At the HSE06 level, ordered Ge$_{1.5}$Si$_{0.5}$Te$_3$ in R3, No. 146 shows a calculated electronic band gap of 1.5 eV.
According to vdW-DF3-opt2, YTe$_2$Se in Cmcm, No. 63 has a mean atomic volume of 28 Å^3/atom.
According to r²SCAN, LaBiBr$_6$ in P-6, No. 174 has a mean atomic volume of 32 Å^3/atom.
According to r²SCAN, ZnSb$_2$(101) in I4$_1$/amd, No. 141 has a surface energy γ of 0.5 J m⁻².
At the r²SCAN level, CuTaWSe4 in Pmn21 shows a modulus of elasticity in shear of 45 GPa and a modulus of elasticity of 114 GPa.
At the r²SCAN+U level, CaMnO3 in Cmcm shows a calculated Kane energy at the minimum direct band gap of 0.00 eV, a calculated optical absorption edge minus bandgap of 0.45 eV, a refractive-index anisotropy at 589 nm of 0.421 and a real refractive index (589 nm) of 2.97.
At the r²SCAN+rVV10 level, the (051) surface of CsPbF3 in Ima2 shows a surface energy γ of 0.2 J m⁻².
According to r²SCAN, BaLa$_2$Mn$_3$Sn$_3$ in P4/nmm, No. 129 (remark: the magnetic order is undecided) has a magnetization M of 0.0 μ_B/atom.